Calculated properties

According to harmonic transition-state theory on RPBE//rev-vdW-DF2, the reaction vtms* → Si(CH3)3* + CH2CH* on Cu(111) (vtms: vinyltrimethylsilane, SiC5H12) has a log10 k_b (s⁻¹ per site, unit coverages) at 300 °C of 7.2 and a log10 of the reactive sticking coefficient at 300 °C of -21.4.
According to optB88-vdW//rev-vdW-DF2, TiBr₄(ads) → TiBr₃(ads) + Br(ads) on Al-terminated Al₃Ti(110) (remark: the same calculation in rev-vdW-DF2 missed its lab check; the program warned about an electronic state; no saddle was found on the path) has a proposed-path barrier height above the adsorbed initial state of 0.27 eV.
According to PBE0-D3(BJ)/SMD//B3LYP-D4, the aqueous oxidation of the Ge-Sn bond of GeF3-SnH3 (a cluster model of GeSn) by peracetic acid (3 further explicit waters, etchant at 1 mol/L, multistep oxidation) (remark: this method missed its lab check; the change with temperature is unreliable) has a log10 of the per-bond transition state theory rate in s⁻¹ at 80 °C in 1 M etchant of -0.6.
According to ωB97M-V//ωB97X-D3(BJ), the gas-phase dissociation Co(CO)(NO)(PH3)⁺ → Co(NO)(PH3) + CO⁺ (remark: not checked against measurements; spin-contaminated) has an energy change on dissociation at 0 K of 8.84 eV.
According to DFT (r2SCAN), interstitial Sn in monoclinic HfO2 [P21/c] (in the lowest form on its migration path) (remark: a rival form or path lies close; not checked against measurements) has a charge-state +4 relaxation volume, Fermi level pinned to the valence band edge of 14.3 Å³ and a relaxation volume in charge state +4 with the Fermi level at the conduction band minimum of 17.7 Å³.
According to scalar-relativistic r2SCAN, a pair of neutral K and Ca atoms in vacuum (lowest-lying state found, unrestricted orbitals) (remark: spin-contaminated, so the true ground state's may differ) has a net number of unpaired spins at a separation of 0.45 Å of 1.
According to transition-state theory with Eckart tunneling on ωB97M-V//ωB97X-D3(BJ), the gas-phase reaction WF6 + cyclo[NHSiH2NHSiH2] → W(cyclo[NSiH2NHSiH2])F5 + HF (second reactant: a molecular model of a silazane ring of two Si; surface modeled: silicon nitride) (remark: not checked against measurements; a structure keeps a stray imaginary mode) has a decadic logarithm of the reaction rate constant in cm³ per molecule per second at 100 °C in the high-pressure limit of -26.5, a decadic logarithm of the reaction rate constant in cm³ per molecule per second at 200 °C in the high-pressure limit of -24.0, a decadic logarithm of the reaction rate constant in cm³ per molecule per second at 300 °C in the high-pressure limit of -22.4 and a decadic logarithm of the reaction rate constant in cm³ per molecule per second at 400 °C in the high-pressure limit of -21.2.
According to PBE0-D3(BJ)//ωB97X-D3(BJ), gaseous Mn(CO) (name: carbonylmanganese) has an ionization energy (adiabatic) of 6.60 eV.
According to LAK on r2SCAN geometries, an O atom (bonded to 1 In, 1 Ga and 1 Zn at 1.79 to 2.14 Å) in low-density a-InGaZnO₄ model with ρ = 5.53 g·cm⁻³ (pristine structure from quench run 8) (remark: such values missed their lab check; a learned potential made the glass) has an oxygen-17 quadrupolar coupling C_Q of 4.96 MHz.
At the hybrid DFT (HSE06) level, wurtzite-type Al₀.₇₅Sc₀.₂₅N with zinc substituted on 4.17% and zirconium on 4.17% of the cation sites (fully relaxed, single Al₃₂Sc₁₂Zr₂Zn₂N₄₈ SQS) (remark: not checked against measurements) shows a cell parameter a of 3.253 Å and a lattice parameter c of 5.012 Å.
At the HSE06-D3(BJ)//r2SCAN+rVV10 level, bis(ethylcyclopentadienyl)ruthenium adsorbed on a full inhibitor layer of pyridine (bound by pyridine + H* → C5H6N*; 1.4 per nm²), less one molecule per cell, on amorphous TiO₂ with 4.1 OH/nm² (1.46 nm² surface unit cell) (remark: not checked against measurements; one patch of a glass that a learned potential made) shows a molecular adsorption energy, E(surface + molecule) − E(surface) − E(molecule) of -1.13 eV.
According to r2SCAN+rVV10, the reaction PH3(g) + H* → PH2* + H2(g) (exchange with a surface group; the two bonds swap partners) at a surface Ge atom on H/Ge(110) (surface cell area 1.36 nm²) has a R(P-Ge) in the transition-state geometry, new bond of 2.76 Å, a d(H–H) at the TS (bond formed) of 0.98 Å, a R(P-H) in the transition-state geometry, bond broken of 1.67 Å, a R(Ge-H) in the transition-state geometry, bond broken of 1.88 Å and a lower-bound estimate of the transition structure's imaginary frequency of 1137 1/cm.